Compound  Symmetry  Functional  Remark  Result
Cu7O8  Fmmm  r2SCAN  -  crystal density 5.71 g/cc; energy above the convex hull of competing phases 45 meV atom⁻¹; cohesive energy of the solid 4.01 eV per atom; density of states at the Fermi level 0.25 per eV per atom
Li3MnO4  Pmn21  r2SCAN  the magnetic order is undecided  largest site-resolved magnetic moment 1.48 Bohr magnetons; saturation magnetization 0.00 T; energy of the lowest non-ferromagnetic order relative to the ferromagnetic state 0.0 meV per magnetic atom